Simulation summary

melt-quenched amorphous InGaZnO$_{4}$ (quench rate 3 K/ps), O atom (bonded to 2 In and 1 Ga; 3.02 Å from the defect) at an O vacancy holding two H (charge +2; as one H on metal and a hydroxyl; the missing O was bonded to 2 In and 1 Zn; nearest metals In at 2.1 Å, Zn at 2.1 Å, In at 2.2 Å, Ga at 2.9 Å and Zn at 3.4 Å) | HSE06 on r2SCAN geometries (remark: such values missed their lab check; a learned potential made the glass) | NQCC C_Q for ¹⁷O 5.37 MHz